Calculated properties

Formula	System	Theory	Remark	Work function [eV]
ZrSnS2Te2	sheet	HSE03	doubtful: this k-mesh is coarse for a metal	5.53